Computed values

Cu2Ag7 intermetallic (P-31m, No. 162), at 3 gigapascals / r²SCAN+D4 / V/N 15.5 Å3/atom
Fr2TeCl6 (Fm-3m, No. 225), biaxially strained by +0.8% in the (110) plane / r2SCAN meta-GGA (remark: doubtful) / harmonic average of the effective mass of holes over crystal directions 2.471 m_e
Ca6Zn2N (calcium zinc nitride) (Fm-3m, No. 225) / BEEF-vdW (remark: doubtful) / density of states within about 0.2 eV of the Fermi energy 0.842 states/eV per atom
NbRhCu4 intermetallic (F-43m, No. 216) / DFT (PBEsol) / formation enthalpy -0.13 eV per atom
Hf2MnPt9 intermetallic (P4/mmm, No. 123) / BEEF-vdW / V/N 16.2 Å3/atom
ZnHg3S2Se2 (P3m1, No. 156), under uniaxial strain of +0.5% in the [1-100] direction / DFT-LDA / strain energy per atom 0.069 meV/atom / uniaxial stress (tension positive) 0.213 GPa
TiPtS4 (titanium platinum sulfide) (I41md, No. 109) / r2SCAN meta-GGA / calculated band gap 0.00 eV
SrNiPb2 intermetallic (Cmcm, No. 63) / SevenNet-l3i5 (machine-learned potential) / V/N 27.7 Å3/atom
GaAlB2As4 (P1) / r2SCAN meta-GGA / formation enthalpy -0.10 eV per atom
GaZnNO (Pca21, No. 29), under uniaxial strain of -3% in the [100] direction / r2SCAN meta-GGA / calculated band gap 1.62 eV
TiRh6Al5 intermetallic (Cmmm, No. 65) / DFT (PBEsol) / calculated band gap 0.00 eV
tantalum monoarsenide (Cmcm, No. 63) / r2SCAN meta-GGA / formation enthalpy -0.54 eV per atom
Y2TaNbPb2 intermetallic (P-4m2, No. 115) / HSE03 / V/N 24.4 Å3/atom
KCNS (Pbcm), +3% uniaxial strain along [100], other dimensions held / HSE06@PBE / calculated direct gap E_g,dir 5.350 eV
ZnMg4SSe4 (P1, No. 1), under uniaxial strain of -1% in the [001] direction / DD-RSH-CAM / calculated direct gap E_g,dir 4.104 eV
GaIn3BAs5 (R3m, No. 160) / PET-OMat-S (machine-learned potential) (remark: without LO-TO splitting) / highest optical phonon frequency at Γ 587 cm⁻¹